Within ΔSCF with r2SCAN, the substitutional complex of seven C atoms occupying B(-1,0), B(0,0), B(1,0), B(1,1), N(-1,-1), N(0,-1), N(1,0) and one Be atom occupying B(0,1) in hexagonal BN subjected to (+1, +2)% strain is found to have a triplet energy relative to the ground state of 2.47 eV.